Computed values

Task: estimate the r2SCAN+rVV10 result for a shorted MIM capacitor with a wurtzite Al0.86B0.14N(0001) dielectric and Al(111) electrodes (8 cation planes thick, ordered alloy with zigzag chains of the rarer cation, fcc Al strained to fit the film, abrupt single-domain model, at the interface that the polarization points away from) (remark: not checked against measurements; the electrode is strained by up to 5.2%; an electrode reconstructed).
Answer: areal density of N(film)–Al(electrode) contacts 12.6 per nm², shortest contact distance between film N and electrode Al atoms 1.92 Å, average N(film)–Al(electrode) contact distance 1.95 Å, areal density of B(film)–Al(electrode) contacts 1.8 per nm², shortest contact distance between film B and electrode Al atoms 2.32 Å and average B(film)–Al(electrode) contact distance 2.32 Å